{"formula": "aqueous [Ce(C6H6NO6)(H2O)5] complex", "case": "distorted capped square antiprismatic, doublet, ligand bound by 1 amine N and 3 carboxyl O; ligand, in any protonation state: nitrilotriacetate", "xc": "ωB97M-V/SMD//B3LYP-D4 with no outer waters", "min. WBI, Ce–O(ligand carboxyl)": 0.40, "largest cerium–carboxyl oxygen Wiberg bond order": 0.42, "Wiberg bond order of the Ce–N(amine) bond": 0.25, "smallest Wiberg bond order among the Ce–OH2 bonds": 0.23, "maximum cerium–water bond order (Wiberg)": 0.27}
{"formula": "aqueous [Ce(C3H2O4)2(OH)(H2O)2]²⁻ ion", "case": "distorted pentagonal bipyramidal, doublet, ligand bound by 4 carboxyl O; ligand, in any protonation state: malonate", "xc": "ωB97M-V/SMD//B3LYP-D4 with no outer waters", "min. WBI, Ce–O(ligand carboxyl)": 0.36, "largest cerium–carboxyl oxygen Wiberg bond order": 0.42, "Wiberg bond index (WBI) between Ce and the hydroxo ligand": 0.86, "smallest Wiberg bond order among the Ce–OH2 bonds": 0.23, "maximum cerium–water bond order (Wiberg)": 0.25}